First-principles data

- RbSnCl3 (#63): r2SCAN+rVV10 with independent particles and HSE06's gap independent-particle electronic dielectric constant 3.90, V-number 12.8, spread of the absorption onset energy E_onset between polarisations 0.70 eV, photovoltaic efficiency limit for an absorber thickness of 500 nm 1.8 %, abs. coeff. (589 nm) 0.00 per μm
- orthorhombic InS: r2SCAN+rVV10 with independent particles and r2SCAN+rVV10's gap independent-particle electronic dielectric constant 8.79, spread of the absorption onset energy E_onset between polarisations 0.36 eV
- CaMg2P2 (#164): an independent-particle absorption spectrum (r2SCAN, shifted to HSE06's gap) independent-particle electronic dielectric constant 6.91, IPA birefringence Δn(0) in the static limit 0.050, static refractive index in the independent-particle approximation 2.63, spread of the absorption onset energy E_onset between polarisations 0.11 eV, theoretical absorption onset relative to the band gap 1.12 eV
- Ba2ZrSnO6 (#225): r2SCAN with independent particles and G0W0's gap independent-particle electronic dielectric constant 3.82, V-number 49.1, spread of the absorption onset energy E_onset between polarisations 0.00 eV, abs. coeff. (230 nm) 0.00 per μm